Calculated properties

| crystal | space group | system | theory | remark | result |
|---|---|---|---|---|---|
| (110)-oriented Ca5RhPd4 surface | P4/mmm, tetragonal | film 7.4 angstroms in thickness | MVS | doubtful | density of states within about 0.2 eV of the Fermi level 0.370 states/eV per atom |
| Ti4NbRu5 | P4/mmm, tetragonal | - | v2-sregTM | - | density of states within about 0.2 eV of the Fermi level 0.387 states/eV per atom |
| La3IrNi2Zn3 | - | (10-10)-oriented film, thickness ≈ 12 Å, indices referred to the ordered cell | DFT (PBEsol) | - | density of states within about 0.2 eV of the Fermi level 0.726 states/eV per atom |
| (100)-oriented MgAgCu2 surface | I4/mmm, tetragonal | film 9.6 angstroms in thickness | r2SCAN+SOC | - | density of states within about 0.2 eV of the Fermi level 0.413 states/eV per atom |
| (001)-oriented Hf3CoGe2 surface | Pnma, orthorhombic | film 5.1 angstroms in thickness | r2SCAN meta-GGA | - | density of states within about 0.2 eV of the Fermi level 0.788 states/eV per atom |
| CaMg2Ir | Cmcm | - | DFT (PBEsol) | - | density of states within about 0.2 eV of the Fermi level 0.425 states/eV per atom; shear modulus (Hill average) 30.71 GPa; Young's modulus (Hill average) 78.09 GPa; Poisson's ratio (Hill average) 0.271; longitudinal speed of sound in a polycrystal 4.255 km/s; transverse speed of sound in a polycrystal 2.384 km/s |
| (11-20)-oriented MnCu3Al6 surface | P3m1, trigonal | film 4.1 angstroms in thickness | DFT (PBEsol) | doubtful | density of states within about 0.2 eV of the Fermi level 0.516 states/eV per atom |
| Sc2FePt | P4/mmm | (110) surface, 9.0 Å film | r2SCAN+rVV10 | - | density of states within about 0.2 eV of the Fermi level 0.679 states/eV per atom; spin polarisation near the Fermi level -7.37 %; largest spin moment on one atom 2.872 μB |
| Sc2Ti2Sn2N | I4/mmm, tetragonal | - | DFT (PBEsol) | - | density of states within about 0.2 eV of the Fermi level 0.741 states/eV per atom |
| (10-10)-oriented Hf6PdGa2 surface | P-62m, hexagonal | film 13.5 angstroms in thickness | DFT (PBEsol) | - | density of states within about 0.2 eV of the Fermi level 1.074 states/eV per atom |
| Y6C2N | C2/m | - | sX-LDA | - | density of states within about 0.2 eV of the Fermi level 0.678 states/eV per atom |
| Y2GeSb | Cmcm | - | SG4 | - | density of states within about 0.2 eV of the Fermi level 0.360 states/eV per atom |
| Ta2W3 | - | (001)-oriented film, film thickness ~8 Å, {100}-oriented with respect to the parent cubic axes | HSE12s | - | density of states within about 0.2 eV of the Fermi level 1.348 states/eV per atom |
| RuCo2GeSi2 | P4mm | (110) surface, 6.1 Å film | r2SCAN meta-GGA | - | density of states within about 0.2 eV of the Fermi level 0.501 states/eV per atom; spin polarisation near the Fermi level -6.95 %; largest spin moment on one atom 0.954 μB |
| Fe4Pt2Pd2Ni | - | (100) film, about 11 Å thick (on the ordered crystal's own axes), with Co for the outermost Pd | HSE06 hybrid DFT | - | density of states within about 0.2 eV of the Fermi level 0.331 states/eV per atom; spin polarisation near the Fermi level -44.98 %; largest spin moment on one atom 3.499 μB |
| Hf2RuAu6 | C2/m, monoclinic | - | r2SCAN meta-GGA | - | density of states within about 0.2 eV of the Fermi level 0.347 states/eV per atom |
| (001)-oriented LaZn2In surface | Pmma, orthorhombic | film 7.7 angstroms in thickness | DFT (PBEsol) | doubtful | density of states within about 0.2 eV of the Fermi level 0.692 states/eV per atom |
| (010)-oriented La6GeTe3S2 surface | C2/m, monoclinic | film 12.9 angstroms in thickness | DFT-LDA | - | density of states within about 0.2 eV of the Fermi level 0.526 states/eV per atom |
| Ba2Cd | I4/mmm | (110) surface, 17.8 Å film | HISS | - | density of states within about 0.2 eV of the Fermi level 0.917 states/eV per atom |
| (110)-oriented MgHf2In3 surface | P4/mmm, tetragonal | film 8.8 angstroms in thickness | vdW-DF3-opt1 | - | density of states within about 0.2 eV of the Fermi level 0.723 states/eV per atom |
| PtNi2 | - | (010) film, about 11 Å thick, with Fe for the outermost Ni | HISS | - | density of states within about 0.2 eV of the Fermi level 0.334 states/eV per atom; spin polarisation near the Fermi level -24.34 %; largest spin moment on one atom 3.635 μB |
| (110)-oriented RhAg3Zn4 surface | P4/mmm, tetragonal | film 8.6 angstroms in thickness | HSE06 hybrid DFT | doubtful | density of states within about 0.2 eV of the Fermi level 0.343 states/eV per atom |
| YIr4Ga6 | I-42m | (001) surface, 13.8 Å film | MS0 | - | density of states within about 0.2 eV of the Fermi level 0.577 states/eV per atom |
| TiW2Mn | F-43m | (110) surface, 4.3 Å film | optB86b-vdW | - | density of states within about 0.2 eV of the Fermi level 1.060 states/eV per atom |